First-principles data

| crystal | symmetry | system | functional | remark | result | experimental value |
|---|---|---|---|---|---|---|
| rhombohedral NbLaCa2O6 | R3 | 16 GPa | AM05 | - | average high-frequency dielectric constant 4.722; mean long-wavelength refractive index 2.173; optical anisotropy Δn (n_e − n_o) -0.077 | - |
| monoclinic Ga3Ag2LiO6 | C2/m | - | r2SCAN | - | average high-frequency dielectric constant 4.581; mean long-wavelength refractive index 2.140 | - |
| cubic Sn3Pt4Ti4Si | P-43m | - | PBEsol | doubtful | average high-frequency dielectric constant 19.84; mean long-wavelength refractive index 4.454 | - |
| Y2ZrO5 | Cmc21 | on the lattice of Bi2ZrO5 | r2SCAN+D3(BJ) | - | average high-frequency dielectric constant 3.634; mean long-wavelength refractive index 1.906 | - |
| monoclinic PbAg2SiS2Se2 | C2 | - | PBEsol | doubtful | average high-frequency dielectric constant 10.35; mean long-wavelength refractive index 3.218 | - |
| Mg3Al2O6 | R3m | - | r2SCAN+D3(BJ)-ATM | - | average high-frequency dielectric constant 2.944; mean long-wavelength refractive index 1.716; optical anisotropy Δn (n_e − n_o) -0.022 | - |
| Li2AgPSe4 | I-42m | - | EV93 | - | average high-frequency dielectric constant 5.868; mean long-wavelength refractive index 2.422 | - |
| trigonal CuLaMgP2 | P3m1 | biaxial ε_∥ = -0.8%, (11-20) plane | PBEsol | doubtful | average high-frequency dielectric constant 14.53; mean long-wavelength refractive index 3.812 | - |
| orthorhombic Cd3BeSe2Te2 | Fmm2 | - | r2SCAN | - | average high-frequency dielectric constant 7.003; mean long-wavelength refractive index 2.646 | - |
| Li2BrClF8 | P-4 | - | r2SCAN | - | average high-frequency dielectric constant 2.275; mean long-wavelength refractive index 1.508; optical anisotropy Δn (n_e − n_o) -0.287 | - |
| tetragonal Mg2CsKAs2 | P4mm | - | PBEsol | doubtful | average high-frequency dielectric constant 7.166; average κ_L at room temperature 2.261 W/(m·K); lattice contribution to the thermal conductivity normal to the c axis at room temperature 3.074 W/(m·K); phonon thermal conductivity along the c-axis at room temperature 0.635 W/(m·K); lattice thermal conductivity (κ_xx + κ_yy + κ_zz)/3 at room temperature with one isotope per element 2.287 W/(m·K); mean long-wavelength refractive index 2.677 | - |
| Ag2CuVTe4 | P-42m | - | PBEsol | doubtful | average high-frequency dielectric constant 10.40; mean long-wavelength refractive index 3.225 | - |
| orthorhombic yttrium orthovanadate | Cmcm | - | GAM | - | average high-frequency dielectric constant 3.819; mean long-wavelength refractive index 1.954 | YVO4 (tetragonal, I41/amd): refractive index = 2.1 (single crystal, average index) |
| tetragonal Zr2HfSiO8 | I-42m | - | r2SCAN+D3(BJ)-ATM | - | average high-frequency dielectric constant 4.526; mean long-wavelength refractive index 2.127; optical anisotropy Δn (n_e − n_o) -0.076 | - |
| rhombohedral TlCaSeBr | R3m | - | r2SCAN | - | average high-frequency dielectric constant 4.875; mean long-wavelength refractive index 2.208 | - |
| tetragonal PbZrHf2O8 | I-4 | - | AK13 | - | average high-frequency dielectric constant 5.217; mean long-wavelength refractive index 2.284; optical anisotropy Δn (n_e − n_o) -0.147 | - |